Simulation summary

Task: estimate the ωB97M-V/SMD//B3LYP-D4 with no outer waters result for the [AsO3(C2H4NO2)]²⁻ anion in water (distorted tetrahedral, singlet, ligand bound by 1 amine N; ligand, in any protonation state: glycinate).
Answer: intrinsic atomic orbital charge on As 2.02 e, intrinsic atomic orbital charge on the glycinate ligand -0.62 e, mean intrinsic atomic orbital charge per oxo ligand -1.13 e and intrinsic atomic orbital charge on the most positive H 0.362 e